r2SCAN+rVV10 predicts that Li₂PtO₆H₆ in P3̄1m has a formation energy of -1.15 eV per atom. r2SCANh gives CsKPtP₂ in Cmcm a formation energy of -0.72 eV per atom. DFT-r2SCAN gives wolframite-type ferric vanadate a formation energy of -2.13 eV per atom. Experimentally, FeVO4 (P-1) has a formation enthalpy of -277.72 kcal/mol (298 K). r2SCAN+rVV10 predicts that CuGaSnSe₄ in I4̄ has a formation energy of -0.50 eV per atom. DFT-r2SCAN predicts that ditantalum hydride in R3 has a formation energy of -0.07 eV per atom. When Ta2H (phase not stated) is measured, the formation enthalpy is -32.6 kJ/mol, or -0.113 eV/atom (single crystal, 298 K). DFT-r2SCAN predicts that YbMg₂As₂ in P3̄m1 has a formation energy of -1.12 eV per atom. DFT-r2SCAN gives TiCuGa in P6₃/mmc a formation energy of -0.38 eV per atom. r2SCAN+rVV10 gives RbInCrSe₃ in C2/m a formation energy of -0.92 eV per atom. DFT-r2SCAN gives Pb₂CoTaO₆ in I4mm a formation energy of -1.89 eV per atom. DFT-r2SCAN gives KTi4CO4 in R-3m (no spin) a formation energy of -2.29 eV per atom. DFT-PBE predicts that zirconium triselenide in P2₁/m has a formation energy of -1.07 eV per atom. r2SCAN+rVV10 gives NaEu₂InS₄ in I4̄2m a formation energy of -1.66 eV per atom. r2SCAN+rVV10 gives VMnNi₆ in P4/mmm a formation energy of -0.20 eV per atom. DFT-r2SCAN gives Cs₂Pd₃Te₄ in Fmmm a formation energy of -0.77 eV per atom. r2SCAN+rVV10 gives mercury(I) chloride in Fdd2 a formation energy of -0.72 eV per atom. When Hg2Cl2 (I4/mmm) is measured, the formation enthalpy is -265.4 kJ/mol (298 K). DFT-r2SCAN predicts that Th₂Pt₃Si in P1̄ has a formation energy of -1.25 eV per atom. DFT-PBE gives Ta₂MnB₂ in P4/mbm a formation energy of -0.70 eV per atom. DFT-PBE gives IrTeBr in P3m1 (treated as non-magnetic) a formation energy of -0.23 eV per atom. r2SCAN+rVV10 predicts that Ba₄Gd₄Th₁₂As₁₉ in R3m has a formation energy of -1.55 eV per atom. rev-vdW-DF2 gives Si₂BrF₇ in Cm a formation energy of -2.87 eV per atom. DFT-r2SCAN predicts that KCu3O2 in P-3m1 has a formation energy of -0.76 eV per atom. DFT-r2SCAN gives Na₂GdO₂(O₂) in Pmmm a formation energy of -1.86 eV per atom. DFT-r2SCAN predicts that rhenium tetrafluoride in C2/m has a formation energy of -2.16 eV per atom. DFT-r2SCAN gives Sr2Au6Cd11 in R-3m a formation energy of -0.31 eV per atom.